* near-interfacial V_O in an amorphous Al₂O₃/InGaZnO₄ bilayer, both layers amorphous, 0.4 Å into the amorphous Al2O3 from interface 2, total charge 0, reaction: the O vacancy + H2 → 2 H on its cations: HSE06 + transition-state theory with a kT/h prefactor (remark: one path at one site in one model; the H2 is bound to the site; not checked against measurements) zero-point-corrected log10 of the reverse reaction rate in s⁻¹ at 125 °C 1.1, zero-point-corrected log10 of the reverse reaction rate in s⁻¹ at 400 °C 6.2
* OH-terminated amorphous SiO₂ (4.1 OH nm⁻²), reaction O-[C6H12BO2]* + MoO2Cl2 → O-MoOCl2(O[C6H12BO2])* at a full inhibitor layer of pinacolborane (bound by HBpin + H* → BC6H12O2* + H2; 2.8 per nm²), less one molecule per cell,, simulation cell cross-section 1.45 nm²: r2SCAN+rVV10 (remark: one patch of a glass that a learned potential made; the slab has a lower form) Bader atomic charge of the B atom taking part in the reaction, at the transition state 2.42 e, Bader atomic charge of the Mo atom taking part in the reaction, at the transition state 2.56 e
* polar orthorhombic (Pca21) HfO2 with Nd on 6.25% of the cation sites and compensating vacancies on 1.56% of the O sites, stress-free, one quasi-random Hf30Nd2O63 cell, uniform polarization reversal with the polar and spacer layers swapping roles: GGA-PBEsol (remark: the same calculation in r2SCAN+rVV10 missed its lab check; another path to the same state is lower; real films switch at far lower fields) intrinsic coercive field from the maximum slope of the switching path, forward 15.2 MV/cm, backward intrinsic coercive field (maximum-slope estimate from the switching path) 12.0 MV/cm
* dissociation of adsorbed CHNH₂ into adsorbed CHNH and H on Ru(101̄1): r2SCAN+rVV10//rev-vdW-DF2 (remark: not checked against measurements) Δ_rE for separately adsorbed species -0.85 eV
* amorphous form of InGaZnO₄, O atom (bonded to 3 In and 1 Zn; 3.36 Å from the defect) at an O vacancy (charge +2; the missing O was bonded to 1 In and 2 Ga; nearest metals In at 2.1 Å, Ga at 2.6 Å, Ga at 2.7 Å, Ga at 2.8 Å and Zn at 3.0 Å): r²SCAN (remark: not checked against measurements; a learned potential made the glass; includes a lasting rearrangement of the glass; without the cell's charged background, about 0.2 eV higher per unit of positive charge; with the core hole its sign may differ) O 1s BE shift (initial state only) vs. mean O BE of the defect-free film 0.15 eV, initial-state O 1s core-level binding energy shift relative to the same atom in the defect-free structure -0.11 eV
* W (110), bare, reaction MoCl5 → MoCl4* + Cl* at a full inhibitor layer of N,N-dimethylaniline (bound by PhNMe2 → C8H10N* + ½ H2; 2.0 per nm²), less one molecule per cell,, 1.48 nm² supercell, gas pressure 10 Pa: transition-state theory on rev-vdW-DF2//r2SCAN+rVV10 (remark: not checked against measurements; with estimated vibrations) log k (base 10, k in s⁻¹) for the surface reaction from the adsorbed state at 400 °C 11.6
* a-GaZnO (Ga:Zn = 1:2), Ga atom (bonded to 4 O; 3.91 Å from the defect) at an O vacancy (charge +2; the missing O was bonded to 2 Ga and 2 Zn; nearest metals Ga at 2.1 Å, Zn at 2.4 Å, Zn at 2.8 Å, Ga at 3.0 Å and Zn at 3.4 Å): r²SCAN (remark: such values missed their lab check; a learned potential made the glass; includes a lasting rearrangement of the glass) quadrupole interaction constant C_Q of the ⁷¹Ga nucleus 23.7 MHz, asymmetry parameter of the nuclear quadrupole interaction 0.49
* the first intermediate in the aqueous cleavage of the Si-N bond of Si(NH2)2(OH)-NHSiH3 (a cluster model of silicon nitride) by HF2⁻ with NH4⁺, 3 further explicit waters, etchant at 1 mol/L, its parts already together, associative path; at this point: adduct: ωB97M-V/SMD//B3LYP-D4 Si-N Wiberg bond order (bond to the leaving group) 0.76, IAO-derived charge of the silicon center 1.80 e, q_IAO(leaving N) -1.18 e, new-bond Si–F Wiberg index 0.47
* electron-impact ion-pair formation of Se⁺ and O⁻ from gas-phase SeO: PBE0-D3(BJ)//ωB97X-D3(BJ) (remark: not checked against measurements) 0 K thermochemical limit for the reaction 12.74 eV
* gaseous Sc(vinyl)Cl2, name: dichloro(vinyl)scandium: ωB97M-V//ωB97X-D3(BJ) contribution of carbon 2p atomic orbitals to the molecular orbital that loses an electron on vertical ionization 61 %, contribution of scandium 3d atomic orbitals to the molecular orbital that loses an electron on vertical ionization 12 %, contribution of hydrogen 1s atomic orbitals to the molecular orbital that loses an electron on vertical ionization 10 %, contribution of carbon 2s atomic orbitals to the molecular orbital that loses an electron on vertical ionization 7 %, contribution of chlorine 3p atomic orbitals to the molecular orbital that loses an electron on vertical ionization 4 %, share of the vertical-ionization hole orbital not accounted for by the isolated atoms' occupied shells 5 %
* CH₃C(O)₂CHC(CH₃)O* → CH₃C(CH)O* + CH₃C(O)O* on Ir(211): harmonic transition-state theory on optB88-vdW//rev-vdW-DF2 (remark: the same calculation in rev-vdW-DF2 missed its lab check on barriers) log10(k_f/s⁻¹) at 200 °C 11.0, log10(k_f/s⁻¹) at 300 °C 11.5, log10(k_f/s⁻¹) at 400 °C 11.8, 300 °C reverse rate constant per site at unit coverages, log10(k/s⁻¹) -5.9
* OZn, B-on-O substitution: HSE (remark: this charge state isn't settled) nearest-neighbour B–O distance, charge state +3 1.38 angstrom, off-center displacement of B (charge state +3) 2.60 angstrom
* SiF₃N(CH₃)₂(a) → N(CH₃)₂(a) + SiF₃(a) at the Si-terminated CoSi₂(111) surface: harmonic transition-state theory on optB88-vdW//rev-vdW-DF2 (remark: the same calculation in rev-vdW-DF2 missed its lab check on barriers; only an estimate, as no saddle converged) log10(k_f/s⁻¹) at 200 °C -0.2, log10(k_f/s⁻¹) at 300 °C 1.7, log10(k_f/s⁻¹) at 400 °C 3.1, 300 °C reverse rate constant per site at unit coverages, log10(k/s⁻¹) -2.0, log10 of the reaction probability per incident gas molecule at 300 °C -10.6
* Na + Cr system (two neutral atoms in free space), lowest-lying state found, classical elastic scattering, repulsive part of the interaction, vs. relative kinetic energy: scalar-relativistic CCSD(T) (remark: not checked against measurements; less sure, as one determinant describes the pair poorly) momentum transfer cross-section σ_mt at a collision energy of 100 eV 2.86 Å², momentum transfer cross-section σ_mt at a collision energy of 300 eV 1.51 Å², momentum transfer cross-section σ_mt at a collision energy of 1000 eV 0.693 Å², momentum transfer cross-section σ_mt at a collision energy of 3000 eV 0.313 Å²
* tetragonal (P42/nmc) Hf0.5Zr0.5O2 with Ge on 6.25% of the cation sites, clamped to the polar phase's (111) plane at -2% biaxial strain, in its own lowest orientation, one quasi-random Hf15Zr15Ge2O64 cell: r2SCAN+rVV10 (remark: this method missed its lab check; the tetragonal cell is distorted, and is tetragonal only on average) ΔE vs. polar Pca21 film -27.8 meV per formula unit
* Mo (110), bare, inhibitor layer of trichloro(propyl)silane (bound by Si(nPr)Cl3 → SiC3H7* + 3 Cl*), grafting density 0.7 molecules/nm², 1.54 nm² simulation cell: r2SCAN+rVV10 (remark: the first product reacted further) workfunction 4.30 eV